Task: estimate the r²SCAN+rVV10 result for Tl₄Au₆S₅ (#157).
Answer: occupied S 3p band center relative to the valence band maximum -3.07 eV

Task: estimate the r²SCAN result for Ca₄GeBi (#15).
Answer: magnetic moment on the bismuth atom 0.03 μ_B

Q: What does r²SCAN give for Al3Pu(BO3)4 (C2)?
A: The Pu-projected spin moment magnitude from a calculation with spin-orbit coupling is 4.27 μ_B and the total spin magnetization with SOC is 4.85 μB per formula unit.

Q: What does r²SCAN give for La4IrSb (P21/m)?
A: The mean atomic volume is 32.8 A^3/atom.